Simulation summary

crystal  space group  system  functional  work function φ [eV]
Pd6Sb2P  P-62m  (10-10) face, slab thickness = 6.0 Å  PBEsol  4.65
Y2PTe  R-3m  (11-20) face, slab thickness = 8.1 Å  r2SCAN+SOC  3.21
TaNiAl2  -  thin (110)-oriented layer, around 8 Å in thickness, indices relative to the ordered structure's axes, outermost Al exchanged for Ga  r2SCAN  4.40
Ca2Pd3Sb2  C2/m  (100) surface, 5.0 Å film  r2SCAN+SOC  3.72
Li4CuNCl2  Immm  (1 0 0) face, slab thickness = 5.4 Å  r2SCAN  3.45
MoRh3Al2  P4/mmm  (110) surface, 6.1 Å film  r2SCAN+rVV10  4.79
Sr6RhSb2  P-62m  (10-10) surface, 7.5 Å film  PBEsol  2.63
VCr2Mn3  P4/mmm  (1 1 0) face, slab thickness = 9.9 Å  PBEsol  4.89
Hf2Ti3CN4  I4mm  (1 1 0) face, slab thickness = 6.5 Å  r2SCAN+SOC  2.61
WMo2ReSe8  Pm  ultrathin sheet, 1L  optB86b-vdW  3.93
Hf4C3N  -  (110) film, about 11 Å thick ({100} on the underlying cubic axes), with O for the outermost C  rev-vdW-DF2  2.50
Sb4Te3  R-3m  (11-20) surface, 6.5 Å film  BEEF-vdW  4.83